Q: What does LAK + defect scattering theory give for a substitutional nitrogen impurity at the aluminum site in Al3Hf [I4/mmm] (the 2b Al site, D022 structure) (remark: not checked against measurements)?
A: The Tr(Δρ0)/(3c) (c → 0) is 41.1 μΩ cm per at.%.

Q: What does HSE06 give for chlorine substituting for oxygen in amorphous indium gallium zinc oxide (In:Ga:Zn = 2:2:1) (at an O site originally bonded to In at 2.12 Å, Zn at 2.13 Å, In at 2.19 Å, In at 2.25 Å, Fermi level at the conduction band minimum, against ½Cl2 and ½O2) (remark: a learned potential made the glass; not checked against measurements; one site in one model; includes a lasting rearrangement of the glass)?
A: The ΔEf (charge -1) is 3.47 eV.

Task: estimate the rev-vdW-DF2 result for surface-bound SiFCH3 on silicon-terminated CoSi2(111).
Answer: net charge of the adsorbed species by Bader analysis 0.20 e, work function change upon adsorption at one adsorbate per 1.12 nm² -0.26 eV and maximum harmonic vibrational wavenumber of the adsorbate 3037 cm^-1

Task: estimate the HSE06 result for Si on N's site next to a vacancy of N in beta-Si3N4 [P63/m] (charge +1, spin 1/2, on the N site with 3 Si at a mean 1.73 Å and the N site with 3 Si at a mean 1.74 Å, about C1 symmetry, nucleus: Si with 4 N at 1.72 to 1.74 Å, 5.93 Å from the atom with the most spin).
Answer: net spin within the atom's Voronoi cell 0.009 electrons, PAW-sphere s spin population of the atom 0.002 electrons, l = 1 component of the spin population in the atom's PAW sphere 0.005 electrons and d-projected spin magnetization within the atom's PAW sphere 0.002 electrons

Task: estimate the binary-encounter-Bethe (BEB) theory on Hartree-Fock orbitals with an ωB97M-V threshold result for gaseous TiMeF (name: fluoro(methyl)titanium) (remark: not checked against measurements; Hartree-Fock's electronic state may differ from DFT's).
Answer: total electron impact ionisation cross-section at 8 eV 0.0661 Å², total electron impact ionisation cross-section at 10 eV 0.291 Å², total electron impact ionisation cross-section at 12 eV 0.656 Å², total electron impact ionisation cross-section at 15 eV 1.35 Å², total electron impact ionisation cross-section at 20 eV 3.00 Å² and total electron impact ionisation cross-section at 30 eV 5.30 Å²

Q: What does HSE06 on r2SCAN geometries give for 4H-SiC (P63mc) doped with bismuth to 1.0×10²¹ cm⁻³ (2.08% of the carbon sites) (periodic array of neutral dopants, site beside 4 Si (hexagonal), at the undoped r2SCAN lattice, site symmetry 3m, no spin-orbit coupling) (remark: this method missed its lab check; another form is close in energy, and other methods may prefer it)?
A: The electron optical mass parallel to c for the rigid-band host at equal carrier concentration is 0.616 m₀ and the m_opt,⊥c (undoped host, RBA, matched electron concentration) is 0.364 m₀.

Task: estimate the r2SCAN result for an O atom (bonded to 2 In and 2 Ga; 3.12 Å from the defect) at an O vacancy holding one H (charge -1; as H on metal; the missing O was bonded to 2 In, 1 Ga and 1 Zn; nearest metals In at 2.1 Å, Ga at 2.1 Å, Zn at 2.2 Å, In at 2.3 Å and Zn at 3.3 Å) in amorphous-phase InGaZnO4 (remark: not checked against measurements; a learned potential made the glass; it may ionize in a larger cell; metals trap two of the electrons, and in HSE06 such forms are almost never as stable as charge +1; without the cell's charged background, about 0.2 eV higher per unit of positive charge; with the core hole its sign may differ).
Answer: O 1s BE shift (initial state only) vs. mean O BE of the defect-free film 0.61 eV and O 1s binding energy shift without final-state effects, relative to the same atom in the absence of the defect 0.04 eV

Q: What does rev-vdW-DF2 give for the reaction Ru(chd)(CO)3* → Ru(CO)3* + chd* on Ru(10-11) (chd: 1,3-cyclohexadiene) (remark: this method puts whole depositions too far uphill; a ligand is bound by another atom than usual)?
A: The ΔE_rxn (species adsorbed separately) is -0.37 eV.

Q: What does rev-vdW-DF2 give for AlH2(CH2CHCH2) adsorbed on Al/Rh-terminated RhAl(110)?
A: The ΔZPE of adsorption is -0.01 eV, the net charge of the adsorbed species by Bader analysis is 0.70 e, the work function change upon adsorption at one adsorbate per 1.01 nm² is -0.60 eV and the maximum harmonic vibrational wavenumber of the adsorbate is 3135 cm^-1.

Q: What does r2SCAN+rVV10 give for the reaction O-H* + Hf(NMe2)4 → O-Hf(NMe2)3* + HNMe2 (Hf(NMe2)4 = tetrakis(dimethylamido)hafnium) at a full inhibitor layer of (dimethylamino)trimethylsilane (bound by SiMe3(NMe2) + H* → SiC3H9* + C2H7N; 3.4 per nm²), less one molecule per cell, on a-TiO2 with a surface OH coverage of 4.1 per nm² (1.46 nm² cell) (remark: one patch of a glass that a learned potential made)?
A: The transition-state H–N distance (reacting atoms) is 1.47 angstrom, the transition-state Hf–O distance (reacting atoms) is 3.07 angstrom, the transition-state O–H distance (reacting atoms) is 1.08 angstrom and the transition-state Hf–N distance (reacting atoms) is 2.14 angstrom.

Q: What does CCSD(T)//ωB97X-D3(BJ) give for the gas-phase dissociative ionization e⁻ + MoCl(OMe) → Mo(OMe) + Cl⁺ + 2 e⁻ (remark: not checked against measurements)?
A: The minimum energy thermochemically required for the reaction at 0 K is 17.22 eV.

Q: What does r2SCAN+rVV10 give for Pca21-phase HfO2 doped with 12.5% Al and 6.25% Ge (cation-site basis) and containing 3.12% compensating O vacancies (O-site basis) (stress-free, one quasi-random Hf26Al4Ge2O62 cell, uniform polarization reversal through the tetragonal structure) (remark: the polar phase is strongly distorted; the tetragonal structure is distorted)?
A: The saddle-point volume per cation site is 32.60 Å³ and the calculated Eg (at the transition state) is 3.97 eV.

Q: What does ωB97X-D3(BJ) give for the gas-phase silylation Rh(cod)Cp + SiH4 → Rh(SiH3)(cod) + CpH (cod: 1,5-cyclooctadiene)?
A: The length of the first reactant's rhodium–carbon bond undergoing reaction is 2.22 angstrom, the Mayer bond order of the reacting Rh-C bond in the first reactant is 1.81, the atomic charge of Rh in the first reactant from Hirshfeld population analysis is 0.35 e, the separation between the H and Si atoms of the second reactant's reacting bond is 1.48 angstrom and the Mayer bond index for the H-Si bond that reacts in the second reactant is 0.96.

Q: What does HSE06 on r2SCAN geometries give for a Zn atom (neighbours O at 1.97, 2.02, 2.02 and 2.05 Å; H at 1.78 Å; nearest metal Zn at 2.76 Å; 1.78 Å from the defect) at interstitial H (charge 0; as H on metal; nearest metals Zn at 1.8 Å, Zn at 1.9 Å, In at 2.1 Å, Zn at 2.1 Å and In at 3.2 Å) in amorphous 5:1:6 indium-gallium-zinc oxide (remark: a learned potential made the glass; the structure isn't a minimum in HSE06; this form is never the stable one in HSE06)?
A: The integrated s spin density within the atom's PAW sphere is -0.007 electrons, the p contribution to the atom's net spin in its projector augmented-wave (PAW) sphere is -0.002 electrons and the d spin density integrated over the atom's PAW sphere is 0.048 electrons.

Task: estimate the r2SCAN+rVV10 result for SiMe3Cl adsorbed on Co(0001), with a full layer of H in fcc hollows (coverage 1.19 per nm², intact).
Answer: net charge of the adsorbed species by Bader partitioning -0.01 e, ΔΦ_ads -0.45 eV and adsorbate spin magnetic moment from Hirshfeld partitioning (absolute value) 0.00 μB

Task: estimate the DD-PBE0 on HSE06 geometries result for the fluorine-vacancy pair (F_O–V_Al) in corundum (Al2O3) (charge 0, spin 1, about C1 symmetry, nucleus: O with 4 Al at 1.86 to 2.07 Å, 2.28 Å from the atom with the most spin).
Answer: Fermi contact hyperfine coupling a_iso of ¹⁷O -18.5 MHz, axial component of the ¹⁷O hyperfine tensor, (A∥ − A_iso)/2 -11.3 MHz, oxygen-17 quadrupole coupling constant (QCC) 3.29 MHz and net spin within the atom's Voronoi cell 0.127 electrons